DFT results

Heusler YCu2In by DFT-LDA => DOS within ~0.2 eV of EF 0.330 states/eV per atom, average vF 6.694 10⁵ m/s
Sc3CuGaAl2Ge2 (Amm2) by rSCAN => DOS within ~0.2 eV of EF 0.470 states/eV per atom